PET-OMAD-S (machine-learned potential) run on Cu3PS4 (Pc) finished: maximum zone-centre vibrational frequency of the computational cell = 451.5 cm^-1, ΔE vs. Pmn21 order = 122.6 meV per atom